Calculated properties

Formula & System & Method & Remark & Result \\
\hline
B+Lu co-substituted rocksalt AlN (cation-site fractions: 4.17% B, 4.17% Lu) & fully relaxed, single Al$_{44}$B$_2$Lu$_2$N$_{48}$ SQS & r2SCAN+rVV10 & this method missed its lab check & energy relative to the wurtzite-type (B4) structure 339.5 meV per formula unit \\
conversion of HF and SiH$_2$(NH$_2$)(SiH$_3$) to SiH$_2$F(NH$_2$) and SiH$_4$ in an aqueous medium & purely implicit solvation in pure water, undissociated molecules at 1 M & DLPNO-CCSD(T)/CBS//B3LYP-D4 plus ωB97M-V/SMD solvation & checked against only a few measurements; the continuum hydrates HF too weakly & Gibbs free energy change for the reaction at 25 °C -150.2 kJ mol⁻¹ \\